compound, space group, case, functional, remark, result, experiment
SnGe₆Se₃Te₄, "Cm, No. 8", "neutral H in an interstitial position, 56-atom supercell", GGA-PBEsol, -, computed HOMO-LUMO gap 0.000 eV, -
Ga8N5P3, P3m1, "C substituting for N (site 1 of 5), 1 in 15", GGA-PBEsol, -, substitution energy 1.68 eV, -
V₂RhGa, "I4/mmm, No. 139", -, rev-vdW-DF2, -, average DOS within approximately ±0.2 eV of the Fermi level 0.706 states/eV per atom, -
La2Zr2O5Te2, I4/mmm, "(101) surface, 8.1 Å film", GGA-PBEsol, -, ionization energy 3.47 eV, -
Ba5Sr4Mg, P4/mmm, "(110) surface, 9.2 Å film", HISS, doubtful: it includes the strain energy of another functional's geometry, surface energy 0.33 J/m^2, -
ordered Mg₀.₇₅Zn₀.₂₅O (100), "P4/nmm, No. 129", slab thickness = 4.5 Å, vdW-DF3-opt2, -, CBM depth below vacuum 4.03 eV, -
ordered BaSn₀.₅Ge₀.₅O₃, "P2₁, No. 4", -, r²SCAN, -, harmonic mean of the directional hole effective masses 3.638 m0; ΔE_mix vs. P212121 BaGeO₃ and P212121 BaSnO₃ 17.91 meV/atom, -
Cd₆SSe₅ (101̄0), "P31m, No. 157", slab thickness = 12.8 Å, r²SCAN, -, ionization energy 6.11 eV, -
Ca₄Zn₃In, "I4/mmm, No. 139", -, GGA-PBEsol, -, formation energy from the elements -0.28 eV atom⁻¹, -
TiP-type ZrP, -, "Nb atom occupying a Zr lattice site, 1/16 substitution", LDA, doubtful: it includes the strain energy of another functional's geometry, substitution energy 1.28 eV, -
Ga8S8Te3Se, Pmm2, -, GGA-PBEsol, -, ΔE_mix vs. I41md Ga₂S₂Te and I41md Ga₂S₂Se 1.492 meV/atom, -
cubic elpasolite Cs₂KInCl₆, -, "Pb atom occupying an In lattice site, 1/4 substitution", r²SCAN, -, unit-cell parameter a 11.06 angstrom; mean dopant-site bond length (CN = 6) 2.658 angstrom; change in average atomic volume 2.317 %, -
BaPtAs₂O₈, "C2/m, No. 12", "Sn atom occupying an As lattice site, 1/6 substitution", r2SCAN+D3(BJ)-ATM, -, substitution energy 1.74 eV, -
Rb₂AgCl₇ (010), "C2/m, No. 12", slab thickness = 6.9 Å, r2SCAN+D3(BJ)-ATM, -, ionization energy 7.20 eV, -
Ti₆Ta₂Mo (112̄0), "P3̄, No. 147", slab thickness = 11.8 Å, HSE, -, average DOS within approximately ±0.2 eV of the Fermi level 0.766 states/eV per atom, -
Cd₇Se₆Te, "R3m, No. 160", -, HSE, -, computed widest band gap in the vicinity of the Fermi level 0.817 eV; computed HOMO-LUMO gap 0.817 eV, -
ordered Si₀.₅Ge₀.₅, "P4̄m2, No. 115", "Bi atom occupying a Ge lattice site (next to 4 Si), 1/32 substitution", WC, -, computed HOMO-LUMO gap 0.000 eV, -
YSc₂AlC, "P4/mmm, No. 123", "neutral interstitial Al, 30-atom supercell, referenced to the pure elements", GGA-PBEsol, -, formation enthalpy 1.01 eV, -
Cd4ZnSeTe4, R3m, -, GGA-PBEsol, without LO-TO splitting, top zone-centre optical mode 191 cm-1, -
AgAlS2, Pna21, "(010) surface, 7.9 Å film", HSE, -, surface energy 0.47 J/m^2, -
Ti3SiO8, P2/m, "Pd substituting for Si, 1 in 4", r2SCAN+D3(BJ)-ATM, -, substitution energy 6.68 eV, -
BaMoF6, -, "(11-20) film, about 11 Å thick (on the ordered crystal's own axes)", GGA-PBEsol, -, vacuum work function 4.97 eV, -
Hf2ZrIn3, Cmmm, -, r²SCAN, -, volume per atom 21.5 Å3/atom, -
ordered Ga₀.₅Al₀.₅Sb (100), "Pmn2₁, No. 31", slab thickness = 8.7 Å, GGA-PBEsol, -, ionization energy 4.93 eV, -
Hf₂ZrCo₄Si₄, "Immm, No. 71", "neutral Si antisite on the Co site, 33-atom supercell", SOGGA, -, average DOS within approximately ±0.4 eV of the Fermi level 0.564 states/eV per atom, -
Sr₂MgRhO₆, "I4/m, No. 87", "neutral Sr-site vacancy, 30-atom supercell, referenced to the pure elements", SevenNet-0 (machine-learned potential), not the ground state, formation enthalpy 8.17 eV, -
SbTe₅, "P2/m, No. 10", "P atom occupying a Sb lattice site, 1/4 substitution", r²SCAN, "doubtful: the cells may differ in a second way, such as a distortion that only some of them made, so their differences needn't come from the stated change", substitution energy 0.56 eV, -
RuNi₄Al₅, "P4/m, No. 83", -, GGA-PBEsol, -, unit-cell parameter a 6.415 angstrom; c-axis length 2.930 angstrom; mass density 6.482 g/cm3; average nearest-neighbour interatomic distance 2.488 angstrom; separation of the closest pair of atoms 2.476 angstrom, -
perovskite YScO₃, -, "Nb atom occupying an Y lattice site, with 25% niobium", GGA-PBEsol, -, computed widest band gap in the vicinity of the Fermi level 3.152 eV; computed HOMO-LUMO gap 0.197 eV, YScO3 (amorphous): band gap = 6.0 eV (film)
HfIrGa₅, "P4/mmm, No. 123", "Ge atom occupying a Ga lattice site (12-fold site), with 20% germanium", LDA+SOC, -, average DOS within approximately ±0.4 eV of the Fermi level 0.366 states/eV per atom, -
ordered Sn₀.₅Ge₁.₅SiN₄, "R3̄m, No. 166", "neutral Sn-site vacancy, 56-atom supercell", HLE17, -, cell spin magnetic moment 4.012 Bohr magnetons; largest on-site spin moment 0.460 Bohr magnetons, -
Hf₃Co₂Au₃ (101̄0), "P6̄2m, No. 189", slab thickness = 18.0 Å, GGA-PBEsol, -, vacuum work function 3.98 eV, -